1. As16 Be7 Ge8 Ru1 (011) (space group P1): r²SCAN surface energy σ 0.80 J m-2
2. Sn1 Y1 Zn1 (10-14) (space group P63/mmc): r²SCAN surface energy σ 1.04 J m-2
3. Heusler ScPd2Al (space group Fm-3m), (110) surface: r²SCAN surface energy σ 1.37 J m-2
4. Co9 Hf2 Tb1 (11-26) (space group R-3m): r²SCAN surface energy σ 2.22 J m-2